DFT-r2SCAN gives AgSeS (space group Pmn2$_1$) a volume per atom of 22 A^3/atom. Boltzmann equation in PET-MAD, on a structure that the potential relaxed and DFT didn't gives AgGaSnSe4 (space group I-4) (temperature: 300) an average lattice thermal conductivity at 300 K from the Boltzmann transport equation with a machine-learned potential of 2.54 W/m·K, a κ$_{ph}$ at 300 K along the most thermally conductive direction, from the BTE using a machine learning potential (MLP) of 2.87 W/m·K, a MLIP-BTE phonon thermal conductivity at 300 K, minimised over all directions of 2.37 W/m·K, a ratio of maximum to minimum directional lattice thermal conductivity at 300 K from the Boltzmann transport equation with a machine learning interatomic potential of 1.21, an isotopically pure mean κ$_L$ at 300 K (MLIP, BTE) of 2.56 W/m·K and an average fractional linewidth Γ/ω at T = 300 K from the phonon BTE with an ML potential of 2.0 %. DFT-r2SCAN gives sodium hydrogen selenide (NaHSe) (space group Pmn2$_1$) a total magnetic moment per atom of 0.0 μB per atom. r2SCAN+rVV10 predicts that AgNO3 (space group R3m) has a formation energy per atom of -0.3 eV/atom. Experiment gives AgNO3 (Pbca) a formation enthalpy of -124 kJ/mol (298 K).